Formula; Symmetry; System; Functional; Electron affinity [eV]; expt.
cubic CdF₂; -; (111) facet, 12.7 Å thick film; revPBE+D3(BJ); 4.97; CdF2 (fluorite, Fm-3m): electron affinity = 4 eV (single crystal, photoemission yield)
InAl2P2As; Imm2; (100) surface, 4.0 Å film; DFT-PBE; 3.81; -